Simulation summary

[DFT (PBEsol)] tetragonal Zn4Sb2S (I4/mmm): density of states within about 0.2 eV of the Fermi level = 0.383 states/eV per atom
[rMS-RPBEl] HfMoW2Si4 (Pmmm): density of states within about 0.2 eV of the Fermi level = 0.574 states/eV per atom
[DFT-LDA] V4Mo3Cu (P4/mmm): density of states within about 0.2 eV of the Fermi level = 1.038 states/eV per atom
[r2SCAN meta-GGA] monoclinic MnGeSe4 (C2/m), same cell size and shape as MnGeS4: density of states within about 0.2 eV of the Fermi level = 0.231 states/eV per atom, spin polarisation near the Fermi level = 14.51 %, largest spin moment on one atom = 3.042 μB
[r2SCAN meta-GGA] tetragonal BaSrMg2Si2 (P4mm), -3.6% strain along [100], no Poisson relaxation: density of states within about 0.2 eV of the Fermi level = 0.069 states/eV per atom, energy relative to the unstrained cell = 10.76 meV/atom, uniaxial stress, positive in tension = -3.582 GPa
[DFT (PBEsol)] tetragonal Mn2B (dimanganese boride) (I4/mcm), ε_[100] = -1.5%, uniaxial: density of states within about 0.2 eV of the Fermi level = 0.806 states/eV per atom, energy relative to the unstrained cell = 2.805 meV/atom, uniaxial stress, positive in tension = -6.686 GPa
[PBEsol+SOC] Pt2Pd3Si4 (P3m1): density of states within about 0.2 eV of the Fermi level = 0.404 states/eV per atom
[DFT (PBEsol)] rhombohedral GdYP2 (R-3m), ε_biax = +2.4% in the (0001) plane, all other strains zero: density of states within about 0.2 eV of the Fermi level = 0.108 states/eV per atom, spin polarisation near the Fermi level = 21.08 %, largest spin moment on one atom = 6.793 μB, energy relative to the unstrained cell = 15.36 meV/atom, mean in-plane stress, positive in tension = 4.523 GPa
[vdW-DF-cx] MgAg4As2 (R-3m): density of states within about 0.2 eV of the Fermi level = 0.133 states/eV per atom
[AM05] hexagonal Cr2AlN (P6_3/mmc): density of states within about 0.2 eV of the Fermi level = 1.133 states/eV per atom, spin polarisation near the Fermi level = 44.56 %, largest spin moment on one atom = 1.288 μB
[DFT (PBEsol)] orthorhombic SrIrNi (Imma), +1.6% strain along [100], no Poisson relaxation: density of states within about 0.2 eV of the Fermi level = 0.758 states/eV per atom, energy relative to the unstrained cell = 3.340 meV/atom, uniaxial stress, positive in tension = 3.465 GPa
[DFT (PBEsol)] monoclinic WMoP2Sb2 (Cm), biaxially strained by -2.4% in the (001) plane: density of states within about 0.2 eV of the Fermi level = 0.214 states/eV per atom, energy relative to the unstrained cell = 19.02 meV/atom, mean in-plane stress, positive in tension = -7.371 GPa
[DFT (PBEsol)] orthorhombic La3LuBiSb3 (Amm2), biaxially strained by +0.75% in the (001) plane: density of states within about 0.2 eV of the Fermi level = 0.151 states/eV per atom, energy relative to the unstrained cell = 1.122 meV/atom, mean in-plane stress, positive in tension = 0.777 GPa
[r2SCAN meta-GGA] tetragonal Ca2MgNi4Al3 (P-4m2), same cell size and shape as Ca2MgPt4Al3: density of states within about 0.2 eV of the Fermi level = 0.605 states/eV per atom
[TM] cubic Ca2WInO6 (Fm-3m), at a pressure of 2 GPa (remark: doubtful: the average over energy may be far from the value at the Fermi level itself, and can even change the other way): density of states within about 0.2 eV of the Fermi level = 0.712 states/eV per atom
[HSE06 hybrid DFT] orthorhombic Ti2W2Co2NiPt (Cmmm), biaxially strained by -1% in the (001) plane: density of states within about 0.2 eV of the Fermi level = 0.593 states/eV per atom